Calculated properties

## Nb$_{3}$In/H-terminated diamond(001)
r2SCAN results
interface energy: 1.60 J/m²

## YCu$_{5}$/InGaAs$_{2}$(001)
r2SCAN results
interface energy: -0.09 J/m²

## RuAl on β-Ga2O3(001)
r2SCAN results
interface energy: -0.18 J/m²

## InBi/ZnO(000$\bar{1}$)
r2SCAN results
interface energy: 0.74 J/m²

## YB12 on AlGaN2(0001)
r2SCAN results
interface energy: 0.07 J/m²

## RhIn/diamond(001)
r2SCAN results
interface energy: 4.49 J/m²

## AuAl2 on Ge(110)
r2SCAN results
interface energy: 0.89 J/m²

## ZrOs on ZnO(10-10)
r2SCAN results
interface energy: -1.12 J/m²

## Ni$_{3}$B/CdZnTe$_{2}$(110)
r2SCAN results
interface energy: 1.48 J/m²

## ScPt/CdZnTe$_{2}$(001)
r2SCAN results
interface energy: 0.44 J/m²

## Mo/AlGaAs$_{2}$(110)
r2SCAN results
interface energy: 1.38 J/m²

## Rh$_{2}$Ge/O-terminated diamond(110)
r2SCAN results
interface energy: 1.84 J/m²